Formula; System; Theory; Remark; Segregation energy of the most favorable segregation site, with respect to an interstitial site in bulk Al₃Sc (negative for binding) [eV]
interstitial F at the coincidence interface of Al3Sc(111) with Si-terminated 3C-SiC(111); one solute atom per 1.16 nm², matched at 4:13 surface cells, rotated by 13.9°, SiC strained by 4.1% and 4.1%; r2SCAN; "not checked against measurements; an idealized interface, with no sites tried inside the SiC"; -1.10